Computed values

DD-PBE0 on HSE06 geometries gives the (Ca_Al–Zn_Al) defect complex in AlN (charge 0, spin 1, about C1 symmetry) a total spin population on the Al atoms of 0.00 electrons, a total spin population on the Ca atoms of 0.09 electrons, a total spin population on the N atoms of 1.89 electrons and a total spin population on the Zn atoms of 0.02 electrons.